Simulation summary

film of fluorite-type mercuric fluoride (111) on cubic calcium oxide (100)
functional: r²SCAN+rVV10 with HSE06 band edges
E_v(HgF2) - E_v(CaO): -1.73 eV
E_c(HgF2) - E_c(CaO): -4.55 eV

Cmme Pb2OClF(010) on Pm-3m BaSnO3(100)
functional: r²SCAN+rVV10 with HSE06 band edges
E_v(Pb2OClF) - E_v(BaSnO3): -0.129 eV
E_c(Pb2OClF) - E_c(BaSnO3): 0.623 eV

film of layered lithium niobite (0001) on orthorhombic tantalum(V) nitride (001)
functional: r²SCAN+rVV10 with HSE06 band edges
E_v(LiNbO2) - E_v(Ta3N5): 1.15 eV
E_c(LiNbO2) - E_c(Ta3N5): 1.28 eV

Fm-3m SnTe(111) on R-3c Ga2O3(0001)
functional: r²SCAN+rVV10 with HSE06 band edges
E_v(SnTe) - E_v(Ga2O3): 4.26 eV
E_c(SnTe) - E_c(Ga2O3): -0.121 eV

film of tin selenide (010) [Cmcm] on hexagonal sodium phosphide (0001)
functional: r²SCAN+rVV10 with HSE06 band edges
E_v(SnSe) - E_v(Na3P): 0.285 eV
E_c(SnSe) - E_c(Na3P): -0.383 eV

Pnma GdAlO3(001) on P-3m1 Hf2N2S(01-11)
functional: r²SCAN+rVV10 with HSE06 band edges
remark: 4f levels left out
E_v(GdAlO3) - E_v(Hf2N2S): -3.09 eV
E_c(GdAlO3) - E_c(Hf2N2S): 2.00 eV

film of anti-bixbyite magnesium phosphide (100) on cubic silicon (100), fit 2
functional: r²SCAN+rVV10 with HSE06 band edges
E_v(Mg3P2) - E_v(Si): -0.986 eV
E_c(Mg3P2) - E_c(Si): 0.129 eV

Ibam SiS2(010) on Pm-3m CsPbCl3(100)
functional: r²SCAN+rVV10 with HSE06 band edges
E_v(SiS2) - E_v(CsPbCl3): -2.11 eV
E_c(SiS2) - E_c(CsPbCl3): 0.211 eV